* Nb3ZrC3 (space group #160): N12 (remark: doubtful: the average over energy may be far from the value at the Fermi level itself, and can even change the other way) mean density of states in a window of roughly ±0.2 eV centred on EF 0.644 states/eV per atom
* PdV8 (space group #139), at 3 GPa: BLYP mean density of states in a window of roughly ±0.2 eV centred on EF 1.037 states/eV per atom
* BaSrMg4 (space group F-43m): WC mean density of states in a window of roughly ±0.2 eV centred on EF 0.911 states/eV per atom
* Li4CuSi (space group P4/mmm), on the lattice of Au4CuSi: r²SCAN+SOC mean density of states in a window of roughly ±0.2 eV centred on EF 0.366 states/eV per atom